{"formula": "wurtzite AlN with 4.17% Ga and 4.17% Gd on the cation sublattice", "case": "zero external stress, random alloy modelled by one Al₄₄Ga₂Gd₂N₄₈ SQS", "xc": "HSE06 hybrid DFT", "remark": "the same calculation in r2SCAN+rVV10 missed its lab check", "optical permittivity perpendicular to c": 4.31, "optical permittivity along c": 4.47}